crystal, system, method, remark, number of s electrons gained within the atom's sphere on introducing the defect
amorphous InGaZnO4 (cooled at 3 K/ps), "In atom (with a share of the trapped electrons; neighbours O at 2.10, 2.16 and 2.29 Å; nearest metal Ga at 2.80 Å; 1.72 Å from the defect) at an O vacancy holding one H (charge -1; as H on metal; the missing O was bonded to 1 In, 1 Ga and 1 Zn; nearest metals In at 1.7 Å, Ga at 1.8 Å, Zn at 2.1 Å, Zn at 2.8 Å and Ga at 3.1 Å)", DFT-r2SCAN, "a learned potential made the glass; metals trap two of the electrons, and in HSE06 such forms are almost never as stable as charge +1", 0.15